Simulation summary

- W3Ag in Cmmm, (010) face, 6.6 Å film: PBEsol ⟨dNN⟩ 2.672 Å, film thickness measured between the outermost atomic centers 4.581 Å, smallest interatomic separation 2.622 Å